crystal & symmetry & functional & volume [Å³/atom] \\
\hline
Cu3AsSe3S & Cm & HSE06 & 20.8 \\
Sc4P3Te & P63/mmc & r2SCAN & 20.3 \\
HoSeBr & Pmmn & r²SCAN+D4 & 30.7 \\
AlSiCN & P3m1 & r2SCAN & 10.4 \\